Relaxed structures from a DFT study of Al on Mg's site next to F on O's site in MgO (Fm-3m)

They can include metastable forms and reference structures, such as a clean host or a free molecule. Learned potentials proposed many of the starting structures, and made any amorphous part.

A periodic cell (AlFMg79O79), relaxed in r2SCAN:
160
Lattice="4.2038 8.4076 -8.4076 8.4076 8.4076 4.2038 8.4076 -8.4076 4.2038" pbc="T T T"
O 8.4 4.212 -6.306
Mg 4.184 6.312 -6.314
O 6.296 6.317 -6.314
Mg 6.283 8.404 -6.288
O 8.485 8.409 -6.262
O 8.41 2.095 -4.208
Mg 10.473 2.152 -4.208
O 12.489 2.181 -4.207
Mg 4.2 4.199 -4.202
O 6.303 4.204 -4.206
Mg 8.397 4.222 -4.207
O 10.48 4.236 -4.203
Mg 12.59 4.228 -4.203
O 4.197 6.299 -4.201
Mg 6.298 6.307 -4.206
O 8.4 6.313 -4.203
Mg 10.505 6.314 -4.199
O 12.614 6.308 -4.197
O 6.296 8.408 -4.209
Mg 8.415 8.408 -4.203
O 10.528 8.409 -4.183
Mg 12.62 8.408 -4.19
O 8.402 10.505 -4.204
Mg 10.508 10.505 -4.2
O 12.614 10.509 -4.198
O 10.492 12.59 -4.205
Mg 12.598 12.595 -4.203
O 12.537 14.666 -4.207
O 8.433 0.001 -2.126
Mg 10.504 0.002 -2.078
O 12.543 0.002 -2.056
O 2.096 2.092 -2.095
Mg 4.208 2.091 -2.092
O 6.321 2.1 -2.104
Mg 8.412 2.112 -2.101
O 10.49 2.112 -2.096
Mg 12.587 2.102 -2.105
O 14.704 2.081 -2.118
O 4.202 4.195 -2.1
Mg 6.303 4.205 -2.105
O 8.402 4.209 -2.103
Mg 10.503 4.216 -2.097
O 12.606 4.211 -2.095
Mg 14.707 4.194 -2.107
O 6.298 6.304 -2.107
Mg 8.402 6.307 -2.104
O 10.507 6.312 -2.094
Mg 12.61 6.308 -2.093
O 14.714 6.303 -2.101
O 8.401 8.408 -2.107
Mg 10.511 8.408 -2.094
O 12.616 8.408 -2.09
Mg 14.712 8.408 -2.1
O 16.815 8.408 -2.097
Mg 8.403 10.509 -2.107
O 10.509 10.505 -2.097
Mg 12.611 10.508 -2.095
O 14.713 10.512 -2.101
Mg 10.507 12.604 -2.1
O 12.607 12.607 -2.098
Mg 14.708 12.618 -2.104
Mg 6.348 -2.135 -0.001
O 8.423 -2.109 -0.002
Mg 10.51 -2.111 0.004
Mg 4.474 -0.002 0.001
O 6.406 0 -0.005
Mg 8.435 0 0.006
O 10.497 0.001 0.017
Mg 12.593 0 0.015
Mg 2.05 2.078 -0.003
O 4.237 2.094 0
Mg 6.342 2.128 0.001
O 8.419 2.111 0.001
Mg 10.508 2.112 0.005
O 12.605 2.109 0.002
Mg 14.707 2.099 -0.003
Mg 4.199 4.187 -0.001
O 6.308 4.207 -0.003
Mg 8.411 4.214 0
O 10.508 4.216 0.006
Mg 12.608 4.21 0.003
O 14.714 4.202 -0.006
Mg 16.81 4.191 -0.005
Mg 6.294 6.301 -0.009
O 8.4 6.305 -0.006
Mg 10.506 6.314 0.007
O 12.612 6.311 0.008
Mg 14.714 6.302 -0.003
O 16.826 6.315 -0.007
Mg 18.904 6.273 -0.005
Mg 8.382 8.408 -0.028
O 10.499 8.408 0.013
Mg 12.611 8.407 0.014
O 14.723 8.408 -0.006
Mg 16.808 8.409 -0.01
O 19.041 8.416 -0.015
Mg 10.506 10.503 0.002
O 12.612 10.505 0.006
Mg 14.712 10.513 -0.002
O 10.509 12.603 0.002
F 2.678 -0.134 0.172
O 8.275 8.41 2.016
Mg 6.3 -4.196 2.099
O 8.405 -4.201 2.097
Mg 10.506 -4.211 2.106
Mg 4.217 -2.087 2.092
O 6.327 -2.101 2.104
Mg 8.416 -2.105 2.105
O 10.509 -2.108 2.107
Mg 12.605 -2.109 2.102
Mg 6.348 0 2.139
O 8.422 0.001 2.116
Mg 10.507 0 2.109
O 12.598 0 2.097
Mg 14.7 0 2.091
Mg 4.212 2.083 2.096
O 6.323 2.102 2.102
Mg 8.415 2.106 2.106
O 10.508 2.108 2.106
Mg 12.606 2.109 2.1
O 14.707 2.103 2.094
O 4.196 4.192 2.099
Mg 6.301 4.198 2.1
O 8.406 4.205 2.099
Mg 10.507 4.212 2.106
O 12.611 4.209 2.099
Mg 14.715 4.202 2.096
O 16.815 4.2 2.096
O 6.279 6.297 2.093
Mg 8.382 6.307 2.1
O 10.504 6.325 2.12
Mg 12.622 6.314 2.116
O 14.735 6.306 2.094
Mg 16.824 6.298 2.098
O 18.904 6.301 2.101
Mg 10.455 8.411 2.117
O 12.643 8.407 2.11
Mg 14.752 8.407 2.074
O 10.498 -4.22 4.205
Mg 10.508 -2.109 4.206
O 12.601 -2.109 4.201
O 10.511 0 4.21
Mg 12.598 0 4.19
O 14.677 0 4.169
Mg 10.508 2.108 4.205
O 12.602 2.107 4.199
Mg 14.704 2.105 4.192
O 16.81 2.103 4.194
O 10.505 4.214 4.204
Mg 12.619 4.211 4.202
O 14.727 4.192 4.198
Mg 16.821 4.195 4.2
Mg 10.486 6.304 4.207
O 12.684 6.273 4.201
Mg 12.604 -2.114 6.298
Mg 14.67 0.002 6.252
Mg 12.602 2.115 6.296
O 14.682 2.114 6.293
Mg 16.786 2.111 6.295
Al 16.754 0.052 8.335
